bare GaN(10-10) slab, etch step NF3(g) → 3 F (each on 1 Ga) + N (on 1 N), which frees N2, with the surface's Ga-N formed, and Ga-N and Ga-N parted (NF3 breaking its N-F bond), in-plane cell area of 0.99 nm²
functional: rev-vdW-DF2//r2SCAN+rVV10
remark: not checked against measurements
E_act (adsorbed reactants → TS): 0.04 eV
saddle-point energy relative to the separated-reactant asymptote: -0.24 eV
backward barrier: 7.39 eV
E_a,overall (largest value of later-state energy minus earlier-state energy): 0.04 eV

bare m-ZrO2(-111), reaction N2H4 → NHNH2* + H* (dissociative adsorption), simulation cell of area 1.33 nm²
functional: rev-vdW-DF2//r2SCAN+rVV10
remark: r2SCAN+rVV10 missed its lab check on barriers; a higher saddle may lie on the way
E_act (adsorbed reactants → TS): 0.97 eV
saddle-point energy relative to the reactant asymptote: -0.84 eV
reverse activation barrier E_a,r: 0.15 eV

Si(110) surface with each topmost Si atom bonded to one H atom, etch step (*Si)Si(OH)3 + H2O(g) + H2O(g) → *SiH + H2O(g) + Si(OH)4(g) (H2O breaking the last Si-Si back bond, with a second H2O as the proton's relay; once the site has reacted with 2 H2O), in-plane cell area of 1.25 nm²
functional: RPBE//r2SCAN+rVV10
remark: r2SCAN+rVV10 missed its lab check on barriers; a lower path may exist; in some methods the barrier is that of a needless saddle; the relay never takes the proton
E_act (adsorbed reactants → TS): 1.39 eV
saddle-point energy relative to the separated-reactant asymptote: 0.94 eV
overall reaction barrier, taken as the greatest climb from any state to a later one on the energy profile including desorption: 1.39 eV

AlN(10-10), otherwise clean, reaction C2H5* + H* → C2H6(g) (recombinative desorption) at two top atoms that face each other across a trough (Al-C2H5 and N-H), simulation cell of area 1.23 nm²
functional: RPBE//r2SCAN+rVV10
remark: r2SCAN+rVV10 missed its lab check on barriers; the saddle covers only part of the step
E_act from the largest minimum-to-saddle rise: 1.20 eV
overall barrier for reaction and desorption, taken as the largest uphill energy difference from any earlier to any later state: 1.20 eV

amorphous SiO2 with 4.1 OH per nm², reaction O-H* + O-Ga(NMe2)2* → (O)2Ga(NMe2)* + HNMe2 (later ligand exchange; following O-H* + Ga(NMe2)3 → O-Ga(NMe2)2* + HNMe2; the grafted Ga is bonded to one O and one OH of the surface), 1.45 nm² cell
functional: r2SCAN+rVV10
remark: this method missed its lab check on barriers; one patch of a glass that a learned potential made; the starting surface has a lower form
forward energy barrier from the beginning of the minimum-energy path: 0.01 eV
transition-state energy relative to the adsorbed products: 0.09 eV

β-Si3N4(0001) surface with 6.0 NH2 groups and 6.0 NH groups per nm², etch step (*N)2(*NH)SiF + HF(g) → (*N)2SiF2···*NH2 (HF adding across the Si-N back bond (to *NH); biaxially strained by +4%), in-plane cell area of 1.62 nm²
functional: r2SCAN+rVV10
remark: this method missed its lab check on barriers; a higher saddle may lie on the way
E_act (adsorbed reactants → TS): 1.24 eV

W(110) with 3.5×10¹⁴ Br/cm² on its terrace, etch step *WBr4 + *Br → WBr5(g) (the W is an adatom, and takes Br from the terrace), cell area 1.13 nm²
functional: rev-vdW-DF2//r2SCAN+rVV10
remark: not checked against measurements; a higher saddle may lie on the way; a structure isn't fully relaxed; other bonds change too; the saddle may be that of another motion
activation barrier: 1.08 eV
E_TS − E_products(ads): 0.27 eV

4H-SiC(000-1), with one F on each top C atom, etch step (*Si)3CF + HF(g) → (*Si)2CHF + *SiF (HF breaking the C-Si back bond), 0.98 nm² cell
functional: HSE06-D3(BJ)//r2SCAN+rVV10 with a ωB97M-V cluster correction
remark: r2SCAN+rVV10 missed its lab check on barriers; on the hexagonally stacked one of this polytype's two terraces; other bonds change too
E_act (adsorbed reactants → TS): 3.26 eV
saddle-point energy relative to the separated-reactant asymptote: 3.19 eV
backward barrier: 0.59 eV
E_a,overall (largest value of later-state energy minus earlier-state energy): 3.26 eV